DFT results

| Compound | Case | Theory | Remark | Result |
|---|---|---|---|---|
| amorphous SnO2 | reaction Sn-O + CH3OH → Sn-OCH3 + H-O of one molecule with one Sn-O bond, at one 1.93 Å bond picked for a low transition state, with the attacked Sn bonded to 5 O, and the leaving O to 2 Sn at an angle of 141° to the bond, at the transition state | r2SCAN+rVV10 | a learned potential made the glass; other bonds change too; the attacked bond doesn't fully break | imaginary frequency ωi of the unstable mode in an otherwise rigid glass 838 cm⁻¹; leaving-group distance d(Sn–O_lg) at the attacked Sn 2.24 Å; distance between the attacked Sn and the O of the molecule 2.14 Å; distance between the O of the molecule and the transferred H 1.23 Å; O···H distance (leaving atom to transferred atom) 1.20 Å |
| phosphosilicate glass (PSG) with P:Si = 1:8 (Si32P4O74 model) | reaction Si-O + H2S → Si-SH + H-O of one molecule with one Si-O bond, at one 1.61 Å bond picked as typical, with the attacked Si bonded to 4 O, and the leaving O to 2 Si at an angle of 158° to the bond, at the transition state | r2SCAN+rVV10 | the glass is a bond-switching model | imaginary frequency ωi of the unstable mode in an otherwise rigid glass 130 cm⁻¹; leaving-group distance d(Si–O_lg) at the attacked Si 1.99 Å; distance between the attacked Si and the S of the molecule 2.36 Å; distance between the S of the molecule and the transferred H 1.83 Å; O···H distance (leaving atom to transferred atom) 1.07 Å |